DFT results

At the MACE-MPA-0 (machine-learned potential) level, Ti2Cr2CN3 (space group Cmm2) (m/n superlattice, m = 2, n = 2) shows an E_f of -0.98 eV atom⁻¹.
At the optB86b-vdW level, a sheet of indium(II) telluride (bilayer, 180° twist, Te on top of In) shows a VBM depth below vacuum of 5.21 eV.
At the PBE+D3(BJ) level, a sheet of zirconium disulphide (2L, θ = 0°, S aligned over a deeper S atom) shows a VBM depth below vacuum of 6.37 eV.
According to HSE06@PBE, a sheet of MoSTe has a calculated minimum direct energy gap of 1.980 eV.
According to MACE-MPA-0 (machine-learned potential), intermetallic AlFe2 (space group Fd-3m) has a cell volume per atom of 12.6 Å^3/atom.
According to MEAM (force field), intermetallic MnFeCo4Ni2 (space group P3m1) (m/n superlattice, m = 1, n = 1) has a stiffness matrix element C44 of 68.31 GPa, a polycrystalline Poisson's ratio ν (Hill average) of 0.320, a longitudinal wave velocity of the polycrystalline aggregate of 5.889 km s⁻¹, a transverse acoustic velocity vT in polycrystalline form of 3.031 km s⁻¹ and a Debye temperature (elastic) of 450.8 K.
According to PBE+D3(BJ), a sheet of niobium(IV) sulfide has a WF of 6.06 eV.
According to PBE+D3, a sheet of CuAl2S4 has an E_f of -0.81 eV atom⁻¹.
According to LDA, intermetallic RuPtIr2Co2 (space group Pm) (m/n superlattice, m = 2, n = 2) has a density of states N(E) averaged over approximately EF ± 0.4 eV of 1.230 states/eV per atom, an electron spin polarization in an energy window around EF of -10.87 % and a largest single-site spin moment (m_max) of 1.311 μB.
According to PBE, CoCuAl (space group P3m1) has a density of states N(E) averaged over approximately EF ± 0.4 eV of 0.824 states/eV per atom, an electron spin polarization in an energy window around EF of -43.86 % and a largest single-site spin moment (m_max) of 1.136 μB.
According to PET-OMat-S (machine-learned potential), CoNiAgCuSn4 (space group Pm) (2 + 2 superlattice) has a B0 of 85 GPa.
At the PBEsol level, TiTaRu2 (space group P4/mmm) shows a cell volume per atom of 14.8 Å^3/atom.
According to revPBE+D3(BJ), a sheet of B2S2Te (bilayer, 180° twist, S on top of B) has a WF of 3.60 eV.
At the r2SCAN level, a sheet of tungsten(IV) oxide shows a VBM depth below vacuum of 6.66 eV.
According to HSE06, a sheet of Ge2SbBiSe5 (bilayer, 0° twist, Se atop Se) has a calculated minimum direct energy gap of 0.948 eV.
At the LDA level, tungsten sulfide selenide (space group P-6m2) (m/n superlattice, m = 4, n = 4) shows a cell volume per atom of 18.2 Å^3/atom.
At the HSE06@PBE level, a sheet of InGaSeTe (two layers, turned 180°, Se over Te) (remark: doubtful) shows a VBM depth below vacuum of 4.95 eV.
At the PBEsol level, cesium rubidium gold telluride (CsRbAu2Te2) (space group Pmm2) (m/n superlattice, m = 1, n = 1) shows an effective mass of electrons of 0.38 m0.
At the LDA level, a sheet of platinum(IV) selenide (2L, parallel, top-layer Se over bottom-layer Pt) shows a VBM depth below vacuum of 5.33 eV.
According to SCAN, strontium tantalum tin oxide (Sr2TaSnO6) (space group P4/mmm) has a density of states N(E) averaged over approximately EF ± 0.4 eV of 0.243 states/eV per atom.
At the PBE+D3 level, a sheet of gallium monosulfide (bilayer, 180° twist, S on top of Ga) shows a VBM depth below vacuum of 6.01 eV.
At the LDA level, a sheet of moly disulfide (2L, θ = 180°, S-over-hollow registry) shows a VBM depth below vacuum of 5.50 eV.
At the r2SCAN level, lithium bismuth tin oxide (LiBiSn2O6) (space group R3) shows a cell volume per atom of 12.6 Å^3/atom.
At the HSE06 level, a sheet of cadmium dichloride (double layer, interlayer rotation 180°, Cl–Cl eclipsed across the interface) shows a calculated VBM–CBM gap of 4.96 eV.